With r2SCAN meta-GGA, we obtain for the (101̄0) TiWC₂ surface (P6₃/mmc, #194) a surface energy σ of 2.87 J m⁻². With linear response in r2SCAN, we obtain for ScAsS (P3m1, #156) (spin-orbit: if heavy) a λep (r2SCAN, with any SOC correction) of 0.44. Calculations on the (010) Ag₂GaVO₂(AsO₄)₂ surface (Pna2₁, #33) with r2SCAN+rVV10 yield a surface energy σ of 0.78 J m⁻². With r2SCAN meta-GGA, we obtain for skutterudite Ge₃Ir₂Se₃ a phonon thermal conductivity κph in the direction where it is highest, from the Boltzmann equation with r2SCAN at 300 K of 9.95 W/(m·K). Calculations on HfAs2O7 (P63/m) with a calculation of effective masses (r2SCAN on HSE06's structure, without spin-orbit coupling) yield a splitting between the spin-up and spin-down conduction band minima of 0.00 eV, an energy of the next band above the CBM at the same k-point, relative to the CBM of 1.11 eV, a smallest energy separation to the next band among states near the valence band maximum of 0.00 eV, a hole effective mass in the lightest direction of 4.55 m_0, a hole effective mass in the heaviest direction of 9.09 m_0 and a magnitude of the exchange splitting of the valence band edge of 0.00 eV. With r2SCAN+rVV10, we obtain for Tl2PdAs4Se6S2 (P-1) an energy relative to the most stable decomposition products of 28 meV/atom. With DFT (PBEsol), we obtain for InSn₄ (P6/mmm, #191) a heat of formation of 0.01 eV per atom. Calculations on NaBi₃ (Pm3̄m, #221) with PBEsol with the coupling to phonons yield a Sommerfeld constant γ of 14.29 mJ/(mol K²). Calculations on TaCu₃Po₄ (P4̄2m, #111) with HSE06 hybrid DFT yield a theoretical direct band gap of 0.83 eV. With r2SCAN meta-GGA, we obtain for the (001) ScSbO₃ surface (Pnma, #62) a surface energy σ of 0.24 J m⁻². With r2SCAN meta-GGA, we obtain for ScAlO₃ (R3c, #161) a high-frequency dielectric constant ε∞ of 3.91, a frequency of the lowest-lying optic mode at the zone centre of 242 cm-1, a maximum phonon frequency ω_max at Γ (with NAC) of 802 cm-1 and a mean wavenumber of the polar vibrational modes of 351 cm-1. With DFT (PBEsol), we obtain for CaZr₂N₃ (P3̄m1, #164) a calculated density of 5.84 g/cc, an energy relative to the most stable decomposition products of -13 meV/atom and a DOS at EF of 0.20 per eV per atom. With the Bethe-Salpeter equation for an X-ray absorption spectrum (on r2SCAN's bands), we obtain for CaCl₂O₂ (P3̄m1, #164) a BSE absorption cross-section at the first O K-edge peak of 4.59 Mb. Calculations on Li₂HfTiRhIrGeSi (R3m, #160) (temperature: 300) with r2SCAN meta-GGA yield a c-axis lattice thermal conductivity at 300 K from the Boltzmann transport equation with r2SCAN of 7.43 W/(m·K). Calculations on Si13F42 (Pm) with r2SCAN with independent particles and HSE06's gap yield an Abbe number of 9.1, a spread in the absorption edge across light polarizations of 4.52 eV, an electronic contribution to the relative permittivity at the independent-particle level of 1.78, a maximum theoretical power conversion efficiency (PCE) of a solar absorber layer 500 nm thick of 3.2 % and an α at λ = 589 nm of 0.00 per μm. With r2SCAN meta-GGA, we obtain for Sn₁₇Ge₂ (P1, #1) (treated as non-magnetic) a mean atomic volume of 35.7 Å3/atom.